Formula, System, Method, Remark, pKa value at 25 °C
[TaF₄(OH)₂]⁻ = [TaOF₄(OH)]²⁻ + H⁺ (aqueous), -, LC-ωPBE-D3(BJ)/SMD//B3LYP-D4 with no outer waters and a literature proton hydration energy, the same calculation in ωB97M-V/SMD missed its lab check; the method's mean absolute error on like measurements is 4.1 log units, 11.7
[Ir(OH)₄(H₂O)₂]⁻ = [Ir(OH)₅(H₂O)]²⁻ + H⁺ (aqueous), -, r2SCAN-D4/SMD//B3LYP-D4 with 12 explicit outer waters, the same calculation in ωB97M-V/SMD missed its lab check; the method's mean absolute error on like measurements is 2.6 log units, 9.4
reaction [AlF(H₂O)₅]²⁺ ⇌ [AlF(OH)(H₂O)₄]⁺ + H⁺ in aqueous solution, -, ωB97M-V/SMD//B3LYP-D4 with 12 explicit outer waters plus a DLPNO-CCSD(T) correction found without them, the same calculation in ωB97M-V/SMD missed its lab check; the method's mean absolute error on like measurements is 1.9 log units, 5.6
dissociation of aqueous [PtCl₃(OH)(H₂O)₂] into H⁺ and [PtCl₃(OH)₂(H₂O)]⁻, -, ωB97M-V/C-PCM//B3LYP-D4 with no outer waters and a literature proton hydration energy, the same calculation in ωB97M-V/SMD missed its lab check; a species may have a lower form, -2.3
the aqueous equilibrium [In(NH2OH)(H2O)5]³⁺ ⇌ [In(NH2OH)(OH)(H2O)4]²⁺ + H⁺, "ligand, in any protonation state: hydroxylamine", PBE0-D3(BJ)/SMD//B3LYP-D4 with 12 explicit outer waters, the same calculation in ωB97M-V/SMD missed its lab check; the method's mean absolute error on like measurements is 2.2 log units, 1.6
the aqueous equilibrium [Al(SO4)(H2O)5]⁺ ⇌ [Al(SO4)(OH)(H2O)4] + H⁺, "ligand, in any protonation state: sulfate", ωB97M-V/SMD//B3LYP-D4 with 12 explicit outer waters plus a DLPNO-CCSD(T) correction found without them, the same calculation in ωB97M-V/SMD missed its lab check; the method's mean absolute error on like measurements is 1.9 log units, 6.3
the aqueous equilibrium [Ru(NH2OH)2(H2O)4]³⁺ ⇌ [Ru(NH2OH)2(OH)(H2O)3]²⁺ + H⁺, "ligand, in any protonation state: hydroxylamine", r2SCAN-D4/SMD//B3LYP-D4 with 12 explicit outer waters, the same calculation in ωB97M-V/SMD missed its lab check; the method's mean absolute error on like measurements is 2.6 log units, 1.0
aqueous deprotonation reaction [Ti(OH)₂(H₂O)₄]⁺ → [Ti(OH)₃(H₂O)₃] + H⁺, -, r2SCAN-D4/SMD//B3LYP-D4 with 12 explicit outer waters, the same calculation in ωB97M-V/SMD missed its lab check; the method's mean absolute error on like measurements is 2.6 log units, 6.5